First-principles data

compound; case; functional; remark; mean change on doping in the bond vectors of cation layer 1 (counted from the surface, mean of both faces) [Å]; mean change on doping in the bond vectors of cation layer 2 (counted from the surface, mean of both faces) [Å]; mean change on doping in the bond vectors of cation layer 3 (counted from the surface, mean of both faces) [Å]
free-standing (010) slab of polar orthorhombic (Pca21) ZrO2 with 6 cation layers; spontaneous polarization along c, 2×1 cell, bare surfaces, 1 Zr replaced by Ti per 54 Å² cell, dopants at the slab centre; r²SCAN+rVV10; not checked against measurements; 0.10; 0.19; 0.34